methylated amorphous SiO2 with 2.8 × 10¹⁴ Si-CH3/cm² and 1.4 × 10¹⁴ OH/cm² (SiOCH model), reaction [C2H3O2]* + Ru(tmm)(CO)3 → [C2H3O2]Ru(tmm)(CO)2* + CO (Ru(tmm)(CO)3 = tricarbonyl(trimethylenemethane)ruthenium) at a full inhibitor layer of acetic acid (bound by AcOH + OH* → C2H3O2* + H2O; 0.7 per nm²), lateral cell area 1.45 nm², under 10 Pa of gas | transition-state theory on HSE06-D3(BJ)//r2SCAN+rVV10 (remark: not checked against measurements; an unconfirmed saddle; one patch of a glass that a learned potential made; the slab may have a lower form; with estimated vibrations) | log10 of the net rate per site in s⁻¹ at 150 °C, for this reaction in the absence of competing ones -19.1 | log10 of the net rate per site in s⁻¹ at 250 °C, for this reaction in the absence of competing ones -15.6 | log10 of the net rate per site in s⁻¹ at 350 °C, for this reaction in the absence of competing ones -13.1